Computed values

[r2SCAN on HSE06 geometries] c-Si, V_{Si}–Oᵢ center, charge +1, spin 1/2, about C2v symmetry, nucleus: Si with 4 Si at 2.33 to 2.38 Å, 2.33 Å from the atom with the most spin, mean of 2 alike (remark: the isotropic part lacks core polarization): isotropic ²⁹Si hyperfine coupling a = 6.74 MHz, axial ²⁹Si hyperfine coupling b (A∥ = a + 2b) = 0.86 MHz